First-principles data

Compound; Space group; System; Method; Remark; Result
Ti4IrRh; P4/mmm; (101) surface, 11.6 Å film; DFT-LDA; doubtful: it includes the strain energy of another functional's geometry; surface energy σ 2.7 J/m2
Mg3S2Se; Cc; neutral Mg vacancy (site 3 of 3), 48-atom cell; HSE; -; "mean radial shift ⟨Δr⟩ of the defect's first neighbours (negative if inward) 0.085 angstrom; maximum host-atom displacement 0.271 angstrom"
Ga₂AlFe₉; No. 71; -; PET-OMat-S (machine-learned potential); -; formation energy -0.1 eV/atom
LiMgN; F-43m; (110) surface, 8.8 Å film; r²SCAN; -; conduction band minimum below the vacuum level 2.5 eV
Ba₂SrNBi; No. 123; neutral Li interstitial defect (Liᵢ), 30-atom supercell, referenced to the pure elements; PBEsol+D3(BJ); doubtful: it includes the strain energy of another functional's geometry; defect formation enthalpy ΔHf 0.5 eV
AlBiTe₃; No. 11; -; r²SCAN; -; formation energy -0.3 eV/atom
MnSeF; No. 156; two-dimensional structure, 2 ML; r²SCAN+rVV10; -; computed electronic band gap 0.0 eV
Ga₂In₆Te₃Se₅; No. 156; neutral Se vacancy (V(Se)) (site 4 of 5), 48 atoms per supercell; HISS; -; "computed largest gap near EF 0.705 eV; computed electronic gap between occupied and empty levels 0.705 eV"
TaPt5; C2/m; (100) surface, 12.6 Å film; mBEEF; -; DOS near EF (about ±0.2 eV) 0.849 states/eV per atom
Au₂Pd₆Pt; No. 12; -; r²SCAN+SOC; -; DOS near EF (about ±0.2 eV) 1.353 states/eV per atom
Y₂Be₂SiO₇; No. 113; neutral Be on the Si site (Be(Si)), 48 atoms per supercell; HISS; -; "computed largest gap near EF 6.059 eV; computed electronic gap between occupied and empty levels 0.000 eV; cell spin magnetic moment 2 μ_B; largest local spin magnetic moment μ_spin 0.357 μ_B"
ordered Cd₀.₈Hg₀.₂O; No. 12; -; DFT-LDA; -; DOS near EF (about ±0.2 eV) 0.299 states/eV per atom